Simulation summary

## Dy2O2(SO4) (C2/c)
r²SCAN shifted to the HSE06 gap results
RI (long-wavelength limit): 1.85
high-frequency dielectric constant: 3.43
index of refraction at 589 nm: 1.87
optical birefringence (λ → ∞): 0.052
birefringence value (Δn) at λ = 589 nm: 0.056
V-number: 62